| compound | symmetry | system | method | remark | result |
|---|---|---|---|---|---|
| β-silicon nitride | P6_3/m | Li replacing Si, q = -3, defect density 1×10²⁰ cm⁻³, without phonon-carrier scattering, orientational average | PBEsol (partly with r²SCAN force constants) + T-matrix and Boltzmann transport | the same calculation in r2SCAN missed its lab check on dopants that give free carriers; the defect's scattering is probably a little low; this method makes the pure crystal's conductivity far too high | κ_lat at 300 K with the defect modeled as a pure force-constant perturbation 71.5 W/(m K) |
| clean W(110) vs. a-Si3N4, σ(NH2) = 4.3 nm⁻², σ(NH) = 4.3 nm⁻² | - | initial uptake of MoCl5 after the inhibitor butyl(dimethylamino)dimethylsilane (100 Pa; a full layer wherever it stays), precursor pressure at the surface 10 Pa | transition-state theory on optB88-vdW//r²SCAN+rVV10 (no better than guessing on published processes) | r2SCAN+rVV10 missed its lab check on sticking probabilities; first steps on ideal surfaces, not a film's selectivity; one patch of a glass that a learned potential made; the slab has a lower form; this approach missed its lab check on selectivity; uptake on Si3N4 may be too high; uptake on W(110) is rough | log10 uptake rate on W(110) minus log10 uptake rate on Si3N4 at 250 °C 0.0; log10 uptake rate on W(110) minus log10 uptake rate on Si3N4 at 400 °C 0.0; log10 uptake rate on W(110) minus log10 uptake rate on Si3N4 at 550 °C 0.4 |
| gas-phase reaction Ru(C2H5)Cp(CO) + Si(OH)(NH2)3 → RuH(OSi(NH2)3)(C2H5)Cp(CO) | - | second reactant: a molecular model of a silanol on nitride; surface modeled: silicon nitride | ωB97X-D3(BJ) | a species has a lower, rearranged form | change in entropy from reactants to products at 298 K and 1 bar -191.3 J/(mol K); zero-point energy correction to the reaction enthalpy 3.4 kJ mol⁻¹ |
| non-crystalline InGaZnO4 formed by cooling at 270 kelvin per picosecond | - | O atom (bonded to 1 In, 1 Ga and 1 Zn; to 2 In, 1 Ga and 1 Zn without the defect; 2.84 Å from the defect) at an O vacancy holding two H (charge 0; as two H on metals; the missing O was bonded to 2 Ga and 1 Zn; nearest metals Zn at 1.8 Å, Ga at 2.0 Å, Ga at 2.2 Å, In at 3.6 Å and Zn at 3.7 Å) | HSE06 on r²SCAN geometries | such values missed their lab check; a learned potential made the glass; includes a lasting rearrangement of the glass | ¹⁷O quadrupolar coupling constant C_Q 4.98 MHz |
| a-InGaZnO (In:Ga:Zn = 1:2:1) | - | Ga atom (neighbours O at 1.90, 1.94, 1.96, 1.99 and 2.09 Å; nearest metal In at 2.87 Å; 3.3 Å from the defect) at interstitial H (charge 0; as H on metal; nearest metals Zn at 1.7 Å, Ga at 2.5 Å, Ga at 2.8 Å, Ga at 2.9 Å and In at 2.9 Å) | LAK on r²SCAN geometries | a learned potential made the glass; the isotropic part lacks core polarization; this form is never the stable one in HSE06 | ⁶⁹Ga isotropic hyperfine coupling constant -26.5 MHz; principal value of A(⁶⁹Ga) with the smallest magnitude -25.1 MHz; ⁶⁹Ga hyperfine coupling A_yy (intermediate-magnitude principal value) -27.1 MHz; largest-magnitude principal component of the gallium-69 hyperfine interaction -27.4 MHz |
| a-InGaZnO (In:Ga:Zn = 3:2:1) | - | O atom (neighbours In at 2.05 Å (which has 5 O), In at 2.15 Å (5 O), In at 2.16 Å (6 O); 3.01 Å from the defect) at an O vacancy (charge +1; the missing O was bonded to 2 In and 1 Ga; nearest metals In at 1.8 Å, In at 2.1 Å, Ga at 2.3 Å, In at 3.0 Å and Ga at 3.4 Å) | LAK on r²SCAN geometries | a learned potential made the glass; it may ionize in a larger cell; this form is never the stable one in HSE06 | s-orbital spin population in the atom's PAW sphere 0.006 electrons; p-electron spin moment of the atom within its PAW sphere 0.034 electrons |
| 3R-MoS2 | R3m | Fe on Mo's site | HSE06 | - | nearest-neighbor Fe-S distance (charge state 0) 2.42 Å; Fe dopant offset from the lattice site at q = 0 0.01 Å; nearest-neighbor Fe-S distance (charge state -1) 2.42 Å; Fe dopant offset from the lattice site at q = -1 0.06 Å; nearest-neighbor Fe-S distance (charge state -3) 2.41 Å; Fe dopant offset from the lattice site at q = -3 0.01 Å |
| amorphous Al2O3 surface with an OH density of 7.2 nm⁻² | - | reaction O-H* + MoO2Br2 → O-MoO2Br* + HBr, lateral cell area 1.11 nm², under 10 Pa of gas | transition-state theory on r²SCAN+rVV10 | this method missed its lab check on sticking probabilities; includes a surface proton's move; one patch of a glass that a learned potential made; other bonds change too; the slab has a lower form | Arrhenius E_a of the reaction from the adsorbed state at 250 °C 0.58 eV; lg(A/s⁻¹) for the forward reaction of the adsorbed reactant, T = 250 °C 13.3; log10 of the first-order rate constant for reaction of the adsorbed species, in s⁻¹, at 250 °C 7.7 |